Crystal & Space group & System & Theory & Remark & Result \\
\hline
pristine (111) facet of Au & - & ordered monolayer of the thiol C11H25NS (R-SH → RS* + ½ H2, R = 11-aminoundecyl), 4.58 molecules per square nanometre, with 1 in the computational cell & rev-vdW-DF2 & this kind of calculation missed its lab check; without the metal adatoms that real thiolates bind; such changes were mostly too negative; without the herringbone reconstruction & ΔΦ -1.97 eV \\
Rh self-diffusion along the coincidence interface of Rh(111) with Al-terminated α-Al2O3(0001) & - & 3:1 surface unit cells, twist angle 30°, in-plane strain in Al2O3 of -2.2% and -2.2% & RPBE & the same calculation in r2SCAN missed its lab check; an idealized interface; the cell's two interfaces act on each other across the thin layer & Q = E_f + Em along [-101] (E_f = 0 if no defect must form) 2.36 eV; Q = E_f + Em along [1-21] (E_f = 0 if no defect must form) 2.36 eV; minimum activation energy over directions, referenced to bulk diffusion -1.08 eV \\
fivefold-coordinated site on GaF3(01-12) & - & reaction Ga(CH3)2* + F* + Al(CH3)3(g) → Ga(CH3)3* + AlF(CH3)2(g) at a top Ga atom (originally bonded to 5 F), cell area 2.01 nm² & rev-vdW-DF2//r²SCAN+rVV10 & not checked against measurements; a state may be metastable & ligand-uptake reaction energy -0.18 eV \\
HfZrO4 & #7 & carbon substitutional on oxygen adjacent to a carbon substitutional on oxygen, polar orthorhombic phase, Hf and Zr in alternate (001) planes, charge -2, at a 4-fold site of O and a 3-fold site of O, C1 symmetry, atom: the other of the defect's two C, with 1 C, 3 Zr, 1 Hf and 1 O as neighbours & r²SCAN & - & single-atom spring constant k_max along the stiffest direction with all other atoms clamped 29.3 eV/Å²; middle eigenvalue of the on-site force-constant matrix with all other atoms held fixed 20.4 eV/Å²; on-site force constant along the softest direction (all other atoms fixed) 8.65 eV/Å² \\
a shorted capacitor of wurtzite AlN (0001) between Ru(0001) electrodes & - & 10 cation planes thick, hcp Ru strained to fit the film, abrupt single-domain model & r²SCAN+rVV10 & this method missed its lab check; sensitive to the k-mesh; includes any change in the interface's bonding & Φn(P away from electrode) − Φn(P toward electrode) -0.18 eV; electron barrier for polarization away from the electrode minus that for polarization toward it, with the difference scaled to a thick film -0.17 eV; screening length λ_eff -0.006 Å \\
Zn(CH3)2 + HI → Zn(CH3)I + CH4 (gas-phase protonolysis) & - & - & ωB97X-D3(BJ) & - & entropy change of the reaction at 298 K and 1 bar -14.6 J/(mol K); ΔZPVE from reactants to products 13.4 kJ mol⁻¹ \\
ZrPt & #63 & structure optimized with r2SCAN, axes chosen so that b > c > a & PBEsol & the lattice has imaginary phonons at 295 K in one or more functionals & ρ₀λ product along a (constant mean free path approximation) 13.1 ×10⁻¹⁶ Ω m²; product of bulk resistivity and electron mean free path for current along b, with constant mean free path 20.6 ×10⁻¹⁶ Ω m²; ρ₀λ product along c (constant mean free path approximation) 21.9 ×10⁻¹⁶ Ω m²; resistivity-mean free path product ρλ in the constant-λ approximation (from the orientationally averaged conductivity) 17.6 ×10⁻¹⁶ Ω m² \\
hydroxylated monoclinic ZrO2(-111), with 4.5 bridging OH per nm² & - & surface O atom (bonded to O and 3 Zr; 1.1 Å below the adsorbate-free surface's top heavy atom) beside reacted F2 (split into 2 × F (on Zr)), coverage 0.75 per nm² & r²SCAN on r²SCAN+rVV10 geometries & other products may be lower & Bader effective charge of oxygen in the ground state -0.71 e \\
one F atom filling a single Co vacancy 3.8 Å beneath the Si-terminated (111) facet of CoSi2 & - & optimized geometry has F off its nominal site & r²SCAN+rVV10 on rescaled rev-vdW-DF2 geometries & the same calculation in rev-vdW-DF2 missed its lab check on pure metals; the thin clean slab is slightly more stable with its upper planes slid & energy to replace cobalt with fluorine, using ferromagnetic solid cobalt and gas-phase HF minus ½ H2 as reservoirs 2.51 eV \\
amorphous In-Ga-Zn-O (In:Ga:Zn = 1:1:2) & - & In atom (bonded to 6 O; 3.98 Å from the defect) at an O vacancy holding two H (charge +2; as one H on metal and a hydroxyl; the missing O was bonded to 1 In and 3 Zn; nearest metals Zn at 2.0 Å, Zn at 2.0 Å, In at 2.1 Å, Zn at 2.4 Å and Zn at 3.6 Å) & r²SCAN & such values missed their lab check, which had only other elements; a learned potential made the glass & ¹¹⁵In NMR quadrupolar coupling parameter C_Q -111 MHz; asymmetry parameter η of the electric field gradient tensor 0.32 \\
a-Al2O3 (7.2 OH/nm²) & - & reaction OH* + phenol → OPh* + H2O, surface cell area 1.11 nm², p = 10 Pa & transition-state theory on optB88-vdW//r²SCAN+rVV10 & r2SCAN+rVV10 missed its lab check on sticking probabilities; includes a surface proton's move; one patch of a glass that a learned potential made; other bonds change too; the slab has a lower form & log10(r_net / s⁻¹) per site at 150 °C, competing reactions neglected 3.2; log10(r_net / s⁻¹) per site at 250 °C, competing reactions neglected 3.6; log10(r_net / s⁻¹) per site at 350 °C, competing reactions neglected 2.9; log10(r_net / s⁻¹) per site at 450 °C, competing reactions neglected 2.3 \\
La3Ta2N6 & #139 & relaxed using the r2SCAN functional & r²SCAN + spin-orbit coupling + Boltzmann transport with a constant mean free path & the same calculation in r2SCAN missed its lab check; so anisotropic that a polycrystal's value can lie far from the mean; numerically unsure, as it hardly conducts in one direction & normal Hall coefficient at 295 K (low field along a, negative for n-type conduction) -27.7 ×10⁻¹⁰ m³/C; ordinary weak-field Hall coefficient at 295 K with the field along the c axis (negative for electron-like carriers) -12.0 ×10⁻¹⁰ m³/C; direction-averaged ordinary low-field Hall coefficient RH at 295 K (negative for electrons) -22.5 ×10⁻¹⁰ m³/C \\
Si & - & substitutional cobalt dopant, lowest-energy configuration for each charge state & HSEsol & - & lowest principal elastic dipole moment at charge 0 (positive sign: defect expands the lattice) -5.9 eV; intermediate eigenvalue of the elastic dipole tensor in charge state 0 (positive for lattice expansion) -5.9 eV; highest principal component of the elastic dipole tensor, P_max (charge state 0, positive for expansion of the host) 3.0 eV \\
reaction Ru(dmbd)* → Ru(CH3C(CH2)C(CH2)CH2)* + H* on Ru/Si-terminated CsCl-type RuSi(110) & - & dmbd: 2,3-dimethylbutadiene & harmonic transition-state theory on rev-vdW-DF2 & this method missed its lab check on barriers; the barrier may be too low, as DFT didn't follow the whole path & log10 of the rate constant of the forward reaction in s⁻¹ at 200 °C 3.1; log10 of the rate constant of the forward reaction in s⁻¹ at 300 °C 4.8; log10 of the rate constant of the forward reaction in s⁻¹ at 400 °C 6.0; base-10 logarithm of the per-site reverse rate constant in s⁻¹ at 300 °C and unit coverages 8.1 \\
freestanding (111)-oriented HfO2 thin film 5 cation layers thick, cut from the ferroelectric orthorhombic Pca2_1 phase & - & polarized along c, with Cl⁻ and H⁺ adsorbed on the positive and negative surfaces respectively, each at a coverage of 1 per 45 Å² & r²SCAN+rVV10 & not checked against measurements; sensitive to the arrangement of H; the k-mesh can miss a band edge & ionization potential E_vac − E_VBM at the positively polarized surface 7.28 eV; E_vac − E_VBM at the negative polar surface 5.87 eV; electron affinity E_vac − EC on the side with positive bound polarization charge 3.06 eV; electron affinity (EA) on the face with negative polarisation charge 1.65 eV; calculated band-gap energy (counting any surface states) 4.22 eV \\
reaction Hf(NH3)⁺(g) → Hf⁺(g) + NH3(g) & - & - & ωB97M-V//ωB97X-D3(BJ) & not checked against measurements; spin-contaminated; an atom's spin-orbit lowering may be too small & ΔE of dissociation at 0 K 1.79 eV \\